Computed values

Q: What does hybrid DFT (HSE06) give for the Cu interstitial in quartz (SiO2) in P3221, no. 154 (charge 0, spin 1/2, about C2 symmetry, nucleus: O with 2 Si at 1.61 to 1.62 Å, 3.35 Å from the atom with the most spin, mean of 2 alike) (remark: this charge is never the stable one)?
A: The isotropic ¹⁷O hyperfine coupling a is -6.84 MHz, the axial ¹⁷O hyperfine coupling b (A∥ = a + 2b) is -0.74 MHz, the quadrupole coupling eQVzz/h of ¹⁷O is -5.48 MHz, the field-gradient asymmetry η is 0.12, the net spin on the atom (in its Voronoi cell) is 0.011 electrons and the net s spin on the atom (in its PAW sphere) is 0.001 electrons.

Q: What does PBEsol on HSE06 geometries give for the Ta interstitial in monoclinic HfO2 in P21/c, no. 14 (charge +2, spin 1/2, about C1 symmetry, nucleus: O with 1 Ta at 2.10 Å and 3 Hf at 2.13 to 2.21 Å, 2.1 Å from the atom with the most spin)?
A: The isotropic ¹⁷O hyperfine coupling a is 0.36 MHz, the axial ¹⁷O hyperfine coupling b (A∥ = a + 2b) is -5.11 MHz, the quadrupole coupling eQVzz/h of ¹⁷O is 1.97 MHz and the net spin on the atom (in its Voronoi cell) is 0.054 electrons.